DFT results

## MnFeIr2Co2Ga2 (space group P-4m2), vanadium dopant on a Mn site, on 1 of 4 sublattice sites
GGA-PBEsol results
energy of substitution: -0.47 eV

## diindium trisulfide(100) (space group P21/m), thickness t = 12.4 Å
LDA results
electron affinity χ: 5.83 eV